DFT results

Formula & System & Theory & Remark & Result \\
\hline
clean TiN(100) & reaction C2H3O2* → CH3* + CO2 at a full inhibitor layer of acetic acid (bound by AcOH → C2H3O2* + ½ H2; 5.6 per nm²), 1.78 nm² cell & r2SCAN+rVV10 & this method missed its lab check on layers' densities and losses & energy of reaction to the adsorbed products 2.22 eV; reaction energy ΔE, products fully separated 2.84 eV; energy cost of desorbing the volatile by-product 0.62 eV \\
Si$_{2}$N$_{2}$O in non-crystalline form & reaction Si-N + NH3 → Si-NH2 + H-N of one molecule with one Si-N bond, mean over 3 typical bonds & r2SCAN on r2SCAN+rVV10 geometries & the same calculation in r2SCAN+rVV10 missed its lab check on reaction energies; a learned potential made the glass; at some sites the attacked bond doesn't fully break & energy of reaction from the separated gas molecule and glass, negative when energetically favored 1.98 eV \\
MoHO$_{2}$I* + H* → MoO$_{2}$I* + H$_{2}$* on Mo(110) & - & r2SCAN+rVV10//rev-vdW-DF2 & this method puts whole depositions too far uphill; a bond is so stretched that an adsorbate may be little more than its pieces & ΔE of reaction with adsorbates at infinite separation 0.89 eV \\
RhH(PF$_{3}$)$_{3}$(a) → Rh(PF$_{3}$)$_{3}$(a) + H(a) on the Rh(111) facet & - & RPBE//rev-vdW-DF2 & this method puts whole depositions too far uphill; a bond is so stretched that an adsorbate may be little more than its pieces & ΔE of reaction with adsorbates at infinite separation -0.18 eV \\
the reaction CHCHCCHO* → CHCHCCO* + H* on Ir(111) & - & optB88-vdW//rev-vdW-DF2 & not checked against measurements & ΔE of reaction with adsorbates at infinite separation -0.07 eV \\
hydrogen-terminated Si(001)-2×1 surface with one phosphorus atom just beneath the reaction site & reaction SiCl2(g) + H* → SiHCl2* (insertion in a surface bond) at a surface Si atom, 2.36 nm² cell & r2SCAN+rVV10 & not checked against measurements; other bonds change too & reaction energy from separated reactants to product -1.99 eV \\
BBr$_{3}$(a) → BBr$_{2}$(a) + Br(a) on the W(110) facet & - & RPBE//rev-vdW-DF2 & not checked against measurements & ΔE of reaction with adsorbates at infinite separation -2.43 eV \\
otherwise H-saturated Si(001)(2×1) containing SB steps without rebonding & reaction PH2* + H* → PH* + H2(g) (elimination from an adsorbed fragment; the group's H leaves with the other site's H, and its P atom bonds to that site) at two neighbouring atoms of a step's edge (Si-PH2 and Si-H), 4.73 nm² cell & RPBE//r2SCAN+rVV10 & not checked against measurements & E$_{rxn}$ to fully separated products 0.93 eV; ΔE(ads. products), pre-desorption reaction energy 0.97 eV; energy needed to release the adsorbed product into the gas phase -0.03 eV \\
stepped 4H-SiC(0001) surface with bilayer steps, H-terminated except at the reaction site & reaction BH3(g) → BH2* + H* (dissociative adsorption; BH2 goes to the C atom and H to the Si atom) at an atom of a step's edge and a top atom bonded to it (bare C and bare Si), 2.62 nm² cell & ωB97M-V//r2SCAN+rVV10 & not checked against measurements & reaction energy from separated reactants to product -3.28 eV \\
the reaction cyclo[CCHCHCHCH]* → CHCHCHCCH* on Si-terminated MnP-type RhSi(011) (axes b < a < c) & - & RPBE//rev-vdW-DF2 & not checked against measurements & ΔE of reaction with adsorbates at infinite separation 0.83 eV \\
the reaction AlH(CH3)2Cl* → AlH(CH3)2* + Cl* on Al/Ni-terminated NiAl(110) & - & r2SCAN+rVV10//rev-vdW-DF2 & this method puts whole depositions too far uphill & ΔE of reaction with adsorbates at infinite separation -0.70 eV \\
OH-terminated amorphous SiO$_{2}$ (4.1 OH nm⁻²) & reaction O-H* + HfCpCl3 → O-HfCl3* + CpH (HfCpCl3 = trichloro(cyclopentadienyl)hafnium) at a full inhibitor layer of bis(dimethylamino)dimethylsilane (bound by SiMe2(NMe2)2 + H* → SiC4H12N* + C2H7N; 2.1 per nm²), 1.45 nm² cell & HSE06-D3(BJ)//r2SCAN+rVV10 & not checked against measurements; one patch of a glass that a learned potential made; the separated products may be too high; the slab has a lower form & reaction energy from the separated reactants to the separated products 0.53 eV \\
reaction Cu(acac)2* → Cu(acac)* + acac* on Al-terminated θ-CuAl2(001) & acac: acetylacetonate & r2SCAN+rVV10//rev-vdW-DF2 & this method puts whole depositions too far uphill; a bond is so stretched that an adsorbate may be little more than its pieces; the surface itself rearranges & ΔE of reaction with adsorbates at infinite separation -1.64 eV \\
otherwise bare Si$_{0.5}$Ge$_{0.5}$(001)-2×1 surface, biaxially strained by −2.0% to match the in-plane lattice of Si & reaction SiH3* → SiH2* + H* (decomposition of an adsorbed fragment; the group's H moves to a surface Si atom that is three or more bonds from its site, and its Si atom bonds to a surface Ge atom that is two bonds from its site) at the two atoms of one dimer (Si-SiH3 and Si-H), 2.36 nm² cell & HSE06-D3(BJ)//r2SCAN+rVV10 & not checked against measurements; a state with two lone dangling bonds may have a lower, spin-polarized form; one random arrangement of the alloy; the reference surface relaxed to a lower form & energy change of the reaction -0.14 eV \\
reaction CoO(tmeda)* → Co(tmeda)* + O* on Co(0001) & tmeda: tetramethylethylenediamine & rev-vdW-DF2 & this method puts whole depositions too far uphill & ΔE of reaction with adsorbates at infinite separation -0.07 eV \\
bare Ru(0001) & reaction [S]* + Ru(EtCp)2 → EtCp* + [S]Ru(EtCp) (Ru(EtCp)2 = bis(ethylcyclopentadienyl)ruthenium) at a full inhibitor layer of benzenethiol (bound by PhSH → C6H5* + S* + ½ H2; 1.9 per nm²), 1.57 nm² cell & r2SCAN+rVV10 & not checked against measurements; the separated products may be too high & reaction energy from the separated reactants to the separated products 4.82 eV \\
SiN(a) → N(a) + Si(a) on the Mo$_{3}$Si(110) surface terminated by Si & - & r2SCAN+rVV10//rev-vdW-DF2 & not checked against measurements & ΔE of reaction with adsorbates at infinite separation 0.46 eV \\
the reaction MoO2(NH)Cl2* + H* → MoO2(NH)Cl* + HCl* on Mo/N-terminated β-Mo2N(001) & - & r2SCAN+rVV10//rev-vdW-DF2 & this method puts whole depositions too far uphill; the program warned about an electronic state & ΔE of reaction with adsorbates at infinite separation 0.78 eV \\
CH$_{3}$C(C)CH* → CH$_{2}$C(C)CH* + H* on the N-terminated ε-TaN(10-11) surface & - & rev-vdW-DF2 & not checked against measurements & ΔE of reaction with adsorbates at infinite separation -0.12 eV \\
CH$_{3}$CH(ads) → CH$_{3}$C(ads) + H(ads) on Si-terminated tetragonal WSi$_{2}$(112) & - & optB88-vdW//rev-vdW-DF2 & not checked against measurements; the surface itself rearranges & ΔE of reaction with adsorbates at infinite separation -0.36 eV \\
*SiH$_{2}$Cl$_{2}$ → *SiH$_{2}$Cl + *Cl on NiSi$_{2}$(111) (Si-terminated) & - & rev-vdW-DF2 & not checked against measurements & ΔE of reaction with adsorbates at infinite separation -0.87 eV \\
hydrogenated a-SiCN containing 39 atom % H (Si$_{36}$N$_{22}$C$_{28}$H$_{54}$ supercell) & reaction Si-N + H2 → Si-H + H-N of one molecule with one Si-N bond, at one 1.77 Å bond picked as typical, with the attacked Si bonded to 1 N and 3 C, and the leaving N to 3 Si at angles of 113° and 119° to the bond & rev-vdW-DF2 on r2SCAN+rVV10 geometries & the same calculation in r2SCAN+rVV10 missed its lab check on reaction energies; the glass is a bond-switching model & energy of reaction from the separated gas molecule and glass, negative when energetically favored 1.22 eV \\
surface reaction Al(N(CH$_{3}$)$_{2}$)2Cl(ads) → Al(N(CH$_{3}$)$_{2}$)2(ads) + Cl(ads) on Al$_{3}$Sc(111) with mixed Al/Sc termination & - & RPBE//rev-vdW-DF2 & this method puts whole depositions too far uphill & ΔE of reaction with adsorbates at infinite separation -0.18 eV \\
hydrogen-transfer step N$_{2}$H$_{4}$* + Me-amd* → NH$_{2}$NH* + HMe-amd* over Cu(111) & HMe-amd: N,N'-dimethylacetamidine, Me-amd: N,N'-dimethylacetamidinate & rev-vdW-DF2 & not checked against measurements & ΔE of reaction with adsorbates at infinite separation 0.04 eV \\
CH$_{3}$CH(a) → CH$_{2}$CH(a) + H(a) on the Pt(111) facet & - & r2SCAN+rVV10//rev-vdW-DF2 & not checked against measurements & ΔE of reaction with adsorbates at infinite separation -0.36 eV \\
the reaction AlF* → Al* + F* on Al-terminated γ-TiAl(110) & - & RPBE//rev-vdW-DF2 & this method puts whole depositions too far uphill & ΔE of reaction with adsorbates at infinite separation 0.95 eV \\
AlN(0001) with 3 OH + 1 H$_{2}$O per four top-layer Al atoms, one on each & etch step *Al + *OH + HF(g) + NH3(g) → *Al-F + H2O(g) + NH3(g) (HF turning OH into H2O, with NH3 as the proton's relay), 1.00 nm² cell & r2SCAN+rVV10 & not checked against measurements; the polar slab has an unscreened field; the surface is metastable, as it has a lower form & energy of reaction for the most favourable site examined, with reactants and products at infinite separation -0.52 eV \\
decomposition of adsorbed cyclo[CH(SiH$_{2}$)CHCHCHCH] to surface-bound cyclopentadienyl and SiH$_{2}$ on the silicon-terminated (021) face of C49-TiSi$_{2}$ (lattice constants a < c < b) & - & rev-vdW-DF2 & not checked against measurements & ΔE of reaction with adsorbates at infinite separation 0.08 eV \\
cleavage of one Al–F bond in adsorbed Al(CH$_{3}$CH(CH$_{2}$)CH$_{3}$)F$_{2}$ to give adsorbed Al(CH$_{3}$CH(CH$_{2}$)CH$_{3}$)F and F on Al-terminated Al$_{3}$Ta(110) & - & optB88-vdW//rev-vdW-DF2 & this method puts whole depositions too far uphill & ΔE of reaction with adsorbates at infinite separation 0.76 eV \\
the reaction CH2CC* → CHCC* + H* on Si-terminated TaSi2(10-12) & - & rev-vdW-DF2 & not checked against measurements; the surface itself rearranges & ΔE of reaction with adsorbates at infinite separation -0.18 eV \\
the reaction CH3CH2CHC* → CH3CHCHC* + H* on Al/Rh-terminated RhAl(110) & - & r2SCAN+rVV10//rev-vdW-DF2 & not checked against measurements & ΔE of reaction with adsorbates at infinite separation 0.05 eV \\
OH-terminated amorphous Al$_{2}$O$_{3}$ (7.2 OH nm⁻²) & reaction O-H* + Si3H8 → O-SiH2(SiH3)* + SiH4, 1.11 nm² cell & optB88-vdW//r2SCAN+rVV10 & not checked against measurements; one patch of a glass that a learned potential made; other bonds change too; the slab has a lower form & energy of the adsorbed products relative to the separated reactants -1.83 eV; reaction energy from the separated reactants to the separated products -1.42 eV; energy cost of desorbing the volatile by-product 0.42 eV \\